Simulation summary

With HSE06 hybrid DFT, we obtain for NaSeO2F (P21/m) a mean electron mass of 1.72 m_e.
Calculations on CaI4Tl2 (C2/m, no. 12) with DFT (PBEsol) yield a mean electron mass of 0.41 m_e.